Calculated properties

r2SCAN predicts that a P vacancy decorated with O near the Al2O3 on In-terminated InP(001) interface (d = 2.0 Å into InP, measured from interface 1 (Al2O3 on the upper, cation-terminated (001) face of InP)) (remark: one site in one model; includes a wider rearrangement of the stack; the same calculation in HSE06 missed its lab check) has an E(+1/-1) − EV, with EV of InP of 0.74 eV. HSE06 gives an As vacancy near the pseudomorphic In0.5Ga0.5As/InP(001) interface (3.7 angstroms inside the In0.5Ga0.5As from interface 1, at a site with 2 Ga and 2 In bonds) (remark: one site in one model; one charge is only metastable; the defect moves or rebonds away from this site; not converged with the cell's size; this method missed its lab check) an E(-2/-3) − EV, with EV of InP of 1.41 eV and a conduction band minimum of InP minus the (-2/-3) charge transition level of -0.08 eV.